BaMgBeAl2N4 (I4/m) by r²SCAN → density ρ 4.40 g/cc, E_hull (compound itself excluded from the hull) 88 meV per atom, E_coh 4.96 eV per atom
Ag21Cd3Si7BO32 (R3) by r²SCAN → density ρ 6.64 g/cc, D(E_F) 0.34 per eV per atom
In3Te2 (P-3m1), no spin by r2SCAN+rVV10 → density ρ 6.24 g/cc, E_coh 2.89 eV per atom, D(E_F) 0.321 per eV per atom
Pr2CCl2 (R-3m) by r2SCAN+rVV10 → density ρ 4.86 g/cc, E_hull (compound itself excluded from the hull) 98 meV per atom